Task: estimate the PBE result for CdMnTe2 (C2/m).
Answer: density 6.642 g/cm³, mean distance to the nearest neighbour 2.905 Å, lattice constant a 7.312 Å, lattice constant b 4.154 Å, lattice constant c 7.349 Å and β of the conventional cell 108.8 °

Task: estimate the r²SCAN result for CO8Si3 (Fmm2).
Answer: density 2.015 g/cm³, mean distance to the nearest neighbour 1.502 Å, lattice constant a 5.020 Å, lattice constant b 12.39 Å, lattice constant c 11.89 Å and mean distance from the C site to its 4 nearest neighbours 1.374 Å